Computed values

We ran DFT-HSE06 on the calcium terbium scandium oxide CaTbScO<sub>4</sub> (Pnma) (remark: 4f levels left out) and found that its calculated smallest direct band-gap energy E<sub>g</sub>,dir is 5.02 eV and its calculated fundamental gap including spin–orbit effects is 5.01 eV.
When ZnMgCa<sub>2</sub>As<sub>2</sub>Se (R3m) is calculated with DFT-HSE06, the calculated E<sub>g</sub> is 1.91 eV.
We ran DFT-HSE06 on the strontium tungsten oxide Sr<sub>3</sub>WO<sub>6</sub> (P2<sub>1</sub>/c) and found that its calculated smallest direct band-gap energy E<sub>g</sub>,dir is 4.74 eV and its calculated fundamental gap including spin–orbit effects is 4.50 eV.
When the (112) face of Na<sub>7</sub>Li intermetallic (P4/mmm) is calculated with DFT-r2SCAN, the surface formation energy is 0.25 J/m2.
We ran DFT-r2SCAN on the (10-12) face of silver hafnium titanium selenide AgHfTi<sub>2</sub>Se<sub>6</sub> (P-31m) and found that its surface formation energy is 0.41 J/m2.
We ran DFT-r2SCAN on the lithium niobium oxide LiNb<sub>8</sub>O<sub>10</sub> (Pmmm) and found that its modulus of rigidity (G) is 118 GPa and its elastic modulus (E) is 303 GPa.
When Sc4N3H3 (C2/m) is calculated with DFT-HSE06, the calculated smallest direct band-gap energy E<sub>g</sub>,dir is 0.91 eV.
When Ni16CoSi7O32 (Cm) is calculated with r2SCAN+U, by a search for non-collinear orders, the total magnetization from a noncollinear calculation is 0.00 μB per formula unit.